Simulation summary

Compound & Space group & Theory & Result \\
\hline
NiZr$_{3}$Si$_{2}$ & Pnma, No. 62 & DFT (r2SCAN) & L* (CIELAB colour) 75; a* (CIELAB colour) 3; b* coordinate in CIELAB colour space 3; C* (CIELAB color) 4 \\
Chevrel-phase Mo$_{6}$KS$_{8}$ & - & DFT (r2SCAN) & atomic volume 20 Å³ per atom \\
SnNS & P2$_{1}$/c, No. 14 & r²SCAN+rVV10 & mean atoms-in-molecules (AIM) basin volume for Sn 26.9 Å^3; mean atoms-in-molecules (AIM) basin volume for N 19.4 Å^3; mean atoms-in-molecules (AIM) basin volume for S 27.1 Å^3 \\
Ga$_{3}$Ru$_{2}$Li & Cmmm, No. 65 & DFT (r2SCAN) & free-carrier plasma energy without interband screening 4.51 eV; minimum Drude plasma frequency over polarization directions 3.72 eV; lowest volume plasmon energy E$_{p}$ 19.11 eV; total solar absorptance of an opaque surface 50 %; light transmittance τ$_{v}$ of a 10 nm layer 28 %; hyperbolic spectral bandwidth Δ(ħω) 0.00 eV \\